{"formula": "rhombohedral Mg3Zn4S7", "sg": "R3m", "xc": "TASK", "harmonic average of the effective mass of holes over crystal directions [m_0]": 0.702}